Computed values

[DFT (LDA)] orthorhombic UAs2 in Pnma, No. 62: net moment = 0.64 μB/atom
[MS-PBEl] CsTiI3 in P63/mmc, +2% biaxial strain in the (10-10) plane: net moment = 0.40 μB/atom
[optPBE-vdW] cubic Ca3CoO in Pm-3m, No. 221, ↑↑↓: net moment = 0.07 μB/atom
[rSCAN] tetragonal IrCoPb2 in P4/mmm, No. 123: net moment = 0.50 μB/atom
[DFT (LDA)] rhombohedral Cr3GaTiSe8 in R3m, No. 160, ↑↑↓: net moment = 0.23 μB/atom
[SOGGA11] hexagonal Zr2FeIn3 in P6_3/mmc, No. 194 (remark: not the ground state): net moment = 0.41 μB/atom
[DFT-PBEsol] rhombohedral Ta2Mn3Ge in R-3m, No. 166, parallel (FM) spin order: net moment = 0.48 μB/atom
[r2SCAN+rVV10] tetragonal Cs3MnCl5 in I4/mcm, No. 140: net moment = 0.56 μB/atom